Compound; Space group; Case; Theory; Minimum optical phonon frequency ω_min at the Γ point (imaginary modes negative) [cm-1]
InGa3P3As; Amm2; -1% uniaxial strain along [001]; hybrid DFT (HSE06); 63.27